Computed values

Crystal  Space group  Case  Functional  Remark  Result
aminated monoclinic HfO2(001), with 3.8 bridging NH2 and 3.8 bridging OH per nm²  -  N atom (bonded to 2 H and N, and to Hf of the surface; donating an H bond to O) of intact adsorbed N2H4, coverage 0.95 per nm²  HSE06 ΔSCF on r2SCAN+rVV10 geometries  not checked against measurements; the surface is metastable, as it has a lower form  N 1s XPS chemical shift referenced to the N atom bonded to N and 2 H in the free N2H4 molecule -0.54 eV
bare monoclinic ZrO2(-111)  -  N atom (bonded to 3 C, and to Zr of the surface) of intact adsorbed NMe3, coverage 0.75 per nm²  PBEsol ΔSCF on r2SCAN+rVV10 geometries  not checked against measurements  core-level N 1s binding-energy shift (relative to N bonded to 3 C in gaseous NMe3) 0.55 eV
β-Si3N4 (0001) with surface densities of 6.0 nm⁻² for NH2 and 6.0 nm⁻² for NH  -  N atom (in C4H13N2Si; bonded to H, C and Si; donating an H bond to N) of the adsorbed product of the step N-SiH2(NHtBu)* + NH2 → N-SiH(NH2)(NHtBu)* + H (earlier: SiH2(NHtBu)2 binds at N-H and loses NHtBu as tBuNH2), coverage 0.67 per nm²  r2SCAN ΔSCF on r2SCAN+rVV10 geometries  not checked against measurements; the product may have lower forms  core-level N 1s binding-energy shift (relative to N bonded to H, C and Si in gaseous SiH2(NHtBu)2) -1.60 eV; initial-state part of the N 1s shift (relative to N bonded to H, C and Si in gaseous SiH2(NHtBu)2) -0.61 eV; final-state (screening) part of the N 1s shift (relative to N bonded to H, C and Si in gaseous SiH2(NHtBu)2) -0.99 eV
(001)Si/Si3N4 structure  -  N atom (bonded to 3 Si at 1.71 to 1.79 Å; 4.9 Å from the defect's centre; 0.2 Å into the amorphous Si3N4 from the interface) at interstitial H (charge -1; 0.8 Å into the Si from the interface) in a stack  r2SCAN ΔSCF on HSE06 geometries  atoms' shifts narrowly missed their lab check; one small model of the interface  ΔBE(N 1s) vs. the interior mean of defect-free amorphous Si3N4 -0.72 eV
AlN(10-10), with one NH2 on each top Al and one H on each top N  -  N atom (bonded to 2 C and Hf) of intact adsorbed Hf(NMe2)4, coverage 1.08 per nm²  r2SCAN ΔSCF on r2SCAN+rVV10 geometries  not checked against measurements  N 1s BE shift from N attached to 2 C and one Hf in TDMAHf vapor -1.74 eV; initial-state (IS) shift of the N 1s core-electron binding energy from that of N attached to 2 C and Hf in gaseous Hf[N(CH₃)₂]₄ -0.91 eV; electronic relaxation contribution to the nitrogen 1s core-electron binding energy shift relative to N bound to 2 C and Hf in gas-phase Hf[N(CH3)2]4 -0.83 eV
bare C54-TiSi2(001)  -  N atom (bonded to H, and to 2 Si and 2 Ti of the surface) of intact adsorbed NH, coverage 0.64 per nm²  PBEsol ΔSCF on r2SCAN+rVV10 geometries  not checked against measurements; the thin slab distorts; the surface is metastable, as it has a lower form  XPS chemical shift of N 1s vs. N bonded to 3 H in NH3(g) (adsorbate-free surface work function added) -2.90 eV
hydroxylated anatase TiO2(001), with 4.7 terminal OH per nm²  -  N atom (in C6H18N3O3Ti; bonded to 2 C and Ti; one of 3 alike) of the adsorbed product of the step O-Ti(NMe2)3* + O3 → O-Ti(NMe2)2(NMeCH2-OOOH)* (earlier: Ti(NMe2)4 binds at O-H and loses NMe2 as HNMe2), coverage 0.78 per nm²  r2SCAN ΔSCF on r2SCAN+rVV10 geometries  not checked against measurements; the real surface's full reconstruction is left out; the product may have lower forms  N 1s XPS chemical shift vs. N bonded to 2 C and Ti in gas-phase Ti[N(CH3)2]4 0.47 eV; initial-state part of the N 1s shift (relative to N bonded to 2 C and Ti in gaseous Ti(NMe2)4) 1.31 eV; final-state (screening) part of the N 1s shift (relative to N bonded to 2 C and Ti in gaseous Ti(NMe2)4) -0.84 eV
Si(100)-(2×1), with one F on each dimer atom  -  N atom (bonded to 2 C and Sn, and to Si of the surface) of intact adsorbed Sn(NMe2)4, coverage 0.85 per nm²  HSE06 ΔSCF on r2SCAN+rVV10 geometries  not checked against measurements; at best metastable, as a reacted form is lower  shift in N 1s binding energy from that of N bonded to 2 C and Sn in tetrakis(dimethylamido)tin(IV) vapour 2.11 eV
(101) surface of α-cristobalite SiO2 with a single-silanol density of 4.9 nm⁻²  -  N atom (in a molecule with no bond to the surface; bonded to 2 H and C; accepting an H bond from O, donating an H bond to O) of intact adsorbed tBuNH2, coverage 0.61 per nm²  PBEsol ΔSCF on r2SCAN+rVV10 geometries  not checked against measurements  core-level N 1s binding-energy shift (relative to N bonded to 2 H and C in gaseous tBuNH2) 0.45 eV
α-Al2O3 (0001) (hydroxylated, bridging OH: 15.3 nm⁻²)  -  N atom (in C8H24N4Ta; bonded to 2 C and Ta; accepting an H bond from O; one of 4 alike) of the adsorbed product of the step O-H* + Ta(NMe2)5 → O-Ta(NMe2)4* + HNMe2, coverage 0.73 per nm²  r2SCAN ΔSCF on r2SCAN+rVV10 geometries  not checked against measurements; the product may have lower forms  N 1s core-level shift vs. N bonded to 2 C and Ta in gas-phase Ta(NMe2)5, averaged over 5 such atoms -1.13 eV; ΔBE_initial(N 1s) vs. N bonded to 2 C and Ta in gas-phase Ta(NMe2)5, 5-atom mean -0.43 eV; core-hole screening contribution to the nitrogen 1s shift relative to N bonded to 2 C and Ta in gaseous Ta(NMe2)5, mean of 5 such atoms -0.70 eV
OH-terminated amorphous InGaZnO4 (6.9 OH nm⁻²)  -  N atom (in C10H31N5Ta; bonded to H, 2 C and Ta; donating an H bond to O) of reacted Ta(NMe2)5 (turned into C10H31N5Ta (with H from the slab, on Ga and O)), coverage 0.86 per nm²  HSE06 ΔSCF on r2SCAN+rVV10 geometries  not checked against measurements; one small patch, and a learned potential made the glass; the surface is metastable, as it has a lower form; other products may be lower  N 1s core-level shift vs. N bonded to 2 C and Ta in gas-phase Ta(NMe2)5, averaged over 5 such atoms 1.03 eV
GaN/Si3N4 heterostructure formed on the polar surfaces of GaN  -  N atom (bonded to 4 Ga at 1.93 to 1.98 Å; 3.1 Å from the defect's centre; 6.0 Å into the GaN from the interface at the N face (000-1) of GaN) at an N vacancy (charge +1; 6.0 Å into the GaN from the interface at the N face (000-1) of GaN) in a stack  r2SCAN ΔSCF on HSE06 geometries  atoms' shifts narrowly missed their lab check; one small model of the interface  ΔEB(N 1s) with respect to the mean EB inside the GaN without the defect 0.47 eV
bare Cu(111)  -  N atom (bonded to O and Co, and to 2 Cu of the surface) of intact adsorbed Co(CO)3(NO), coverage 1.14 per nm²  RPBE ΔSCF on r2SCAN+rVV10 geometries  not checked against measurements  N 1s BE shift (adsorbate-free surface WF added, ref. N bound to O and Co in Co(CO)3(NO) gas) -5.15 eV
Al2O3 on (0001) GaN  -  N atom (bonded to 4 Ga at 1.94 to 2.06 Å; 2.3 Å from the defect's centre; 1.4 Å into the GaN from the interface at the Ga face (0001) of GaN) at interstitial H (charge -1; 2.7 Å into the GaN from the interface at the Ga face (0001) of GaN) in a stack  PBEsol ΔSCF on HSE06 geometries  atoms' shifts narrowly missed their lab check; one small model of the interface; the glass has partly ordered  N 1s binding energy shift with respect to the same atom without the defect -0.63 eV; initial-state part of the defect-induced N 1s BE shift (same atom, with vs. without the defect) -0.58 eV; contribution of final-state screening to the nitrogen 1s XPS shift compared with the same atom without the defect -0.05 eV
wurtzite GaN  P63mc  B on Ga's site next to interstitial Be, charge 0, atom: N with 1 B at 1.44 Å, 1 Be at 1.64 Å and 2 Ga at 1.97 Å, 1.4 Å from the defect  r2SCAN ΔSCF  such values missed their lab check  N 1s XPS chemical shift relative to the defect-free host -0.06 eV; initial-state N 1s binding-energy shift with respect to the pristine crystal -0.31 eV; final-state relaxation contribution to the N 1s BE shift from the perfect-lattice value 0.25 eV
epitaxial Al0.25Ga0.75N on GaN(0001) with no misfit strain relaxation  -  N atom (bonded to 4 Ga at 1.92 to 1.97 Å; 3.2 Å from the defect's centre; 3.5 Å into the GaN from the interface at the N face (000-1) of GaN) at an N vacancy (charge -1; 3.6 Å into the GaN from the interface at the N face (000-1) of GaN) in a stack  HSE06 ΔSCF  atoms' shifts narrowly missed their lab check; one small model of the interface; the alloy is an ordered stand-in  ΔEB(N 1s) with respect to the mean EB inside the GaN without the defect -0.64 eV